Calculations on MoF6 adsorbed on a full inhibitor layer of bis(dimethylamino)dimethylsilane (bound by SiMe2(NMe2)2 → SiC4H12N* + C2H6N*; 1.3 per nm²) on bare W(110) (1.48 nm² cell) with optB88-vdW//r2SCAN+rVV10 (remark: not checked against measurements) yield an energy of molecular adsorption, with negative values meaning bound of -2.54 eV. With rev-vdW-DF2//r2SCAN+rVV10, we obtain for trimethylgallium adsorbed on a full inhibitor layer of butanethiol (bound by BuSH → C4H9S* + ½ H2; 5.9 per nm²), less one molecule per cell, on clean molybdenum (110) surface (1.54 nm² surface unit cell) (remark: not checked against measurements) an energy of molecular adsorption, with negative values meaning bound of -0.36 eV. Calculations on trimethoxy(propyl)silane adsorbed on amorphous HfO2 with 6.7 OH per nm² (1.19 nm² cell) with HSE06-D3(BJ)//r2SCAN+rVV10 (remark: not checked against measurements; one patch of a glass that a learned potential made) yield an energy of molecular adsorption, with negative values meaning bound of -1.63 eV. With r2SCAN+rVV10, we obtain for dicarbonyl(cyclopentadienyl)cobalt adsorbed on a full inhibitor layer of bis(dimethylamino)dimethylsilane (bound by SiMe2(NMe2)2 → SiC6H17N2* + ½ H2; 1.9 per nm²), less one molecule per cell, on clean ruthenium (0001) surface (1.57 nm² surface unit cell) (remark: not checked against measurements) an energy of molecular adsorption, with negative values meaning bound of -3.49 eV. With optB88-vdW//r2SCAN+rVV10, we obtain for H2 adsorbed on clean iridium (111) surface (1.02 nm² surface unit cell) (remark: not checked against measurements) an energy of molecular adsorption, with negative values meaning bound of -0.05 eV. Calculations on Mo(CO)6 adsorbed on a full inhibitor layer of CF3COOH (bound by CF3COOH + OH* → C2O2F3* + H2O; 3.4 per nm²) on amorphous SiO2 surface bearing 4.1 OH groups per nm² (1.45 nm² surface unit cell) with HSE06-D3(BJ)//r2SCAN+rVV10 (remark: not checked against measurements; one patch of a glass that a learned potential made; the slab has a lower form) yield an energy of molecular adsorption, with negative values meaning bound of -0.51 eV. Calculations on MoO2Br2 adsorbed on W native oxide, modeled as a-WO3 with 4.1 OH/nm² (1.46 nm² surface unit cell) with HSE06-D3(BJ)//r2SCAN+rVV10 (remark: not checked against measurements; one patch of a glass that a learned potential made) yield an energy of molecular adsorption, with negative values meaning bound of -0.73 eV. With rev-vdW-DF2//r2SCAN+rVV10, we obtain for MoCl5 adsorbed on a full inhibitor layer of trimethoxy(propyl)silane (bound by Si(nPr)(OMe)3 + H* → SiC5H13O2* + CH4O; 1.8 per nm²), less one molecule per cell, on TiN(111) with a full monolayer of O at the next-layer N lattice sites and 1/3 ML H bonded to O (1.62 nm² surface unit cell) (remark: not checked against measurements; the adsorbed precursor is ionized, so this holds only at about one per cell) an energy of molecular adsorption, with negative values meaning bound of -1.92 eV. Calculations on MoCl5 adsorbed on a full inhibitor layer of acetylacetone (enol) (bound by Hacac + OH* → C5H7O2* + H2O; 3.1 per nm²), less one molecule per cell, on amorphous Ta2O5 surface bearing 4.7 OH groups per nm² (1.27 nm² surface unit cell) with r2SCAN+rVV10 (remark: not checked against measurements; one patch of a glass that a learned potential made; the slab has a lower form) yield an energy of molecular adsorption, with negative values meaning bound of -1.43 eV. With RPBE//r2SCAN+rVV10, we obtain for (dimethylamino)dimethyl(octyl)silane adsorbed on clean copper (111) surface (1.48 nm² surface unit cell) (remark: not checked against measurements; crowded by its periodic images) an energy of molecular adsorption, with negative values meaning bound of 1.30 eV. Calculations on MoO2Cl2 adsorbed on a full inhibitor layer of butanoic acid (bound by nPrCOOH + OH* → C4H7O2* + H2O; 4.5 per nm²) on amorphous Al2O3 with 7.2 OH per nm² (1.11 nm² cell) with rev-vdW-DF2//r2SCAN+rVV10 (remark: not checked against measurements; one patch of a glass that a learned potential made; the slab has a lower form) yield an energy of molecular adsorption, with negative values meaning bound of -0.41 eV. With r2SCAN+rVV10, we obtain for H2O adsorbed on a full inhibitor layer of butanethiol (bound by BuSH + OH* → C4H9S* + H2O; 3.0 per nm²) on hydroxylated m-ZrO2(-111) slab carrying 4.5 bridging OH per nm² (1.33 nm² surface unit cell) (remark: this method missed its lab check on layers' densities and losses) an energy of molecular adsorption, with negative values meaning bound of -0.92 eV.